Computed values

Q: What does rev-vdW-DF2 give for NH₂ adsorbate on Ir(111) with a preadsorbed Me-amd density of 2.5 nm⁻² (1.61 nm² cell, Me-amd: N,N'-dimethylacetamidinate) (remark: this method missed its lab check on clean surfaces)?
A: The reaction energy of formation from gaseous NH₃ and gaseous H₂ is -0.17 eV.